First-principles data

formula, space group, case, method, remark, result
amorphous indium-gallium oxide (1:1 In:Ga), -, "Ga atom (bonded to 4 O; to 5 O without the defect; 2.72 Å from the defect) at an O vacancy (charge 0; the missing O was bonded to 1 In and 3 Ga; nearest metals In at 1.5 Å, Ga at 1.6 Å, Ga at 2.7 Å, Ga at 2.7 Å and Ga at 3.1 Å)", HSE06 on r2SCAN geometries, "such values missed their lab check; a learned potential made the glass; includes a lasting rearrangement of the glass; the sign means little, as η is near 1", ⁷¹Ga NMR quadrupolar coupling parameter C_Q 15.7 MHz
the gas-phase reaction TaCl4(acac) → TaCl3(acac) + Cl, -, acac: acetylacetonato, a collision-limit estimate on PBE0-D3(BJ), not checked against measurements, "maximum possible log10 k∞ at 200 °C, k∞ in s⁻¹ -22.0; maximum possible log10 k∞ at 300 °C, k∞ in s⁻¹ -15.1; maximum possible log10 k∞ at 400 °C, k∞ in s⁻¹ -10.3"
"thermal ALD of Ru on Ru(0001) from Ru(EtCp)(dmpd), then O3, then H2", -, "doses: 10 Pa for 2 s then 100 Pa for 10 s then 100 Pa for 10 s, with 5 s purges, dmpd: 2,4-dimethylpentadienyl", a mean-field microkinetic model on rev-vdW-DF2 (worse than guessing on published processes), "this model missed its lab check; the model has no sink for the precursor's carbon, so any that stays limits growth; rests on which adsorbates are assumed to crowd each other; the precursor may go on decomposing, so the real window may end far lower; the film may be impure", onset temperature of the ALD window in a scan from 50 to 400 °C 200 °C
4H-SiC, P63mc, "Al on Si's site, 4H polytype, charge 0, spin 1/2, on the hexagonal site of Si, about C1 symmetry, nucleus: Al with 4 C at 1.97 to 2.01 Å, part of the defect, 2.01 Å from the atom with the most spin", r2SCAN on HSE06 geometries, "the cell is far too small for this state; sensitive to the k-mesh; rough, as it's sensitive to the k-mesh; the isotropic part lacks core polarization", a_iso(²⁷Al) -9.51 MHz; axial hyperfine coupling constant b of ²⁷Al with A∥ = a + 2b 3.12 MHz
CH3CH(CH3)NC(CH3)NC(CH2)CH3* → CH3CH(CH3)NC(CH3)NC(CH)CH3* + H* on Co/Si-terminated CoSi(100), -, -, optB88-vdW//rev-vdW-DF2, the same calculation in rev-vdW-DF2 missed its lab check, Ea from the adsorbed reactant 1.29 eV
MoI* → Mo* + I* on Mo(111), -, -, optB88-vdW//rev-vdW-DF2, the same calculation in rev-vdW-DF2 missed its lab check, Ea from the adsorbed reactant 0.22 eV
gaseous GaF2I⁺, -, "doublet, cation of: difluoroiodogallium", ωB97X-D3(BJ), -, center–ligand internuclear distance R(Ga–F) 1.702 angstrom; interatomic distance d(Ga-I) 2.589 angstrom; F–Ga–F angle 143 deg; F–Ga–I interatomic angle 109 deg
"HF-adsorbed rutile TiO2(110) (surface density 0.9 HF nm⁻², no preadsorbed species)", -, 1.15 nm² cell, r2SCAN+rVV10, from a provisional projection; sensitive to the slab's thickness, "pre-modification mean ICOHP of the back bonds to O that survive, at surface Ti that becomes bonded to 1 added F -4.71 eV; bond-averaged ICOHP for intact back bonds from surface Ti with 1 added F to neighboring O, after modification -3.74 eV"
wurtzite AlN alloyed with Sc at 33.3% of the cation sites, -, "(0001) film at -1% biaxial strain, one quasi-random Al32Sc16N48 cell", r2SCAN+rVV10, -, "cell volume normalised by the number of cation sites 22.83 Å^3; axial ratio c/a 1.566; mean internal coordinate u 0.3894; (σxx + σyy)/2 with z along the plane normal, tensile positive -3.1 GPa"
amorphous InGaZnO4 of low density (5.24 g/cm³), -, "O atom (neighbours Zn at 1.97 Å (which has 5 O), In at 2.06 Å (5 O), In at 2.06 Å (5 O)), defect-free, quenched sample 2, 1 eV broadening, energy scale calibrated to ZnO's measured peak", r2SCAN with half a core hole, such values missed their lab check; a learned potential made the glass, O K-edge XANES onset energy at σ = 0.25 Mb 531.04 eV; absorption-weighted mean photon energy ⟨E⟩ at the O K edge from 528 to 548 eV 538.60 eV; O K-edge XAS peak position (1st of 5 peaks) 534.5 eV; photon energy of O K-edge absorption peak 2 of 5 536.6 eV; O K-edge XANES peak position (peak 3 of 5) 540.4 eV; O K-edge XANES peak energy (peak 4 of 5) 543.5 eV
AlCu, C2/m, "exchange of a host Cu atom with a neighboring Cu vacancy, 2.62 Å jump with fractional vector 0.13, -0.5, -0.01, from the 4i Cu site whose nearest neighbor is Al at 2.38 Å to the 4i Cu site whose nearest neighbor is Al at 2.49 Å, cell with β = 125°", r²SCAN, not checked against measurements, migration barrier 1.45 eV; energy barrier for the reverse jump 1.25 eV
"a 4-atom Rh cluster on Si(111), with one CH3 on each top Si atom", -, lowest heaped or upright form, r2SCAN+rVV10, -, "minimum Rh–Rh distance within the cluster 2.42 angstrom; d_min to surface H 1.97 angstrom; cluster charge by Bader (QTAIM) partitioning 0.05 e; cluster-projected net spin moment, Hirshfeld scheme 0.0 Bohr magnetons; cluster–substrate binding energy excluding the relaxation of the detached cluster (positive = bound) 1.42 eV"